Calculated properties

RPBE//r²SCAN+rVV10 gives the reaction AlCl3(g) + H* → AlCl2* + HCl(g) (exchange with a surface group; the molecule's Cl atom bonds to the surface group's H atom, and the rest of the molecule stays on the surface) at a surface In atom on H-covered InN(0001) surface (H on three top atoms in four, 1.30 nm² cell) (remark: not checked against measurements) an adsorption energy before reaction (negative if bound) of -0.73 eV, a reaction energy (from the separated reactants to the separated products) of 0.25 eV, a reaction energy (from the separated reactants to the adsorbed products, before desorption) of 0.32 eV and a desorption energy of the gaseous product of -0.07 eV.